Simulation summary

When MnBe₂Si (space group R3m, No. 160) is calculated with r2SCAN meta-GGA, the formation enthalpy is -0.03 eV atom⁻¹.

We ran r2SCAN meta-GGA on Ca7SiN6 (space group Pbcn) and found that its formation enthalpy is -1.16 eV atom⁻¹.

When alpha-Ga₄GeO₈ is calculated with r2SCAN meta-GGA, the formation enthalpy is -2.00 eV atom⁻¹.

When Dy2Pd2Si3 (space group Cmcm) is calculated with r2SCAN meta-GGA, the formation enthalpy is -0.96 eV atom⁻¹.

When Sr₆La₂Al₅Ta₃O₂₄ (space group R3̄m, No. 166) is calculated with HSE06 hybrid DFT, the formation enthalpy is -3.22 eV atom⁻¹.

When Ag16CuIn15Te24Se8 (space group P1) is calculated with r²SCAN+rVV10, the formation enthalpy is -0.33 eV atom⁻¹.

We ran r2SCAN meta-GGA on Sr₃Mg₂O₅ (space group Immm, No. 71) and found that its formation enthalpy is -2.73 eV atom⁻¹.

We ran r²SCAN+D4 on HgGa2Se2 (space group R-3m) and found that its formation enthalpy is -0.51 eV atom⁻¹.

When GaS (space group Pnnm, No. 58) is calculated with r2SCAN meta-GGA, the formation enthalpy is -0.71 eV atom⁻¹. When GaS (P63/mmc) is measured, the formation enthalpy is -209.2 kJ/mol (298 K).

We ran r²SCAN+U+rVV10 on Cu₂VO₃(PO₄) (space group P1̄, No. 2) and found that its formation enthalpy is -1.83 eV atom⁻¹.

When LiAcN (space group P4/nmm) is calculated with r²SCAN+rVV10, the formation enthalpy is -0.92 eV atom⁻¹.

When W₁₅Mo₁₆Mn (space group F4̄3m, No. 216) is calculated with r2SCAN meta-GGA, the formation enthalpy is 0.01 eV atom⁻¹.

When BiAlTeCl₄ (space group I4̄, No. 82) is calculated with r2SCAN meta-GGA, the formation enthalpy is -1.32 eV atom⁻¹.

We ran HSE06 hybrid DFT on NaNbO₃ (space group R3c, No. 161) and found that its formation enthalpy is -2.59 eV atom⁻¹. In experiments on NaNbO3 (orthorhombic, Pbcm), the formation enthalpy is -1287 kJ/mol (298 K).

When Ti₄Al₃ (space group P6/mmm, No. 191) is calculated with r2SCAN meta-GGA, the formation enthalpy is -0.40 eV atom⁻¹.

When K₂Cd₂O₃ (space group P2₁/c, No. 14) is calculated with r2SCAN meta-GGA, the formation enthalpy is -1.29 eV atom⁻¹.

We ran r2SCAN meta-GGA on BaNb₂O₆ (space group Pmma, No. 51) and found that its formation enthalpy is -3.08 eV atom⁻¹.

When GdCl₃ (space group C2/m, No. 12) is calculated with r²SCAN+rVV10, the formation enthalpy is -2.62 eV atom⁻¹. In experiments on GdCl3 (P63/m), the formation enthalpy is -1005.6 kJ/mol, or -2.6056 eV/atom.

We ran r2SCAN meta-GGA on Nb3GaSi (space group Pmc21) and found that its formation enthalpy is -0.60 eV atom⁻¹.

When Nb7B4C4 (space group Immm) is calculated with r2SCAN meta-GGA, the formation enthalpy is -0.76 eV atom⁻¹.

We ran r²SCAN+rVV10 on Y4Zr3O12 (space group P-1) and found that its formation enthalpy is -3.90 eV atom⁻¹.

We ran r2SCAN meta-GGA on LaIrGe (space group I4₁md, No. 109) and found that its formation enthalpy is -0.94 eV atom⁻¹.

When BaV₈O₂₁ (space group P1̄, No. 2) is calculated with r²SCAN+U, the formation enthalpy is -2.41 eV atom⁻¹.

We ran r2SCAN meta-GGA on Sc₂Ta₃Ge₄ (space group P2₁/c, No. 14) and found that its formation enthalpy is -0.69 eV atom⁻¹.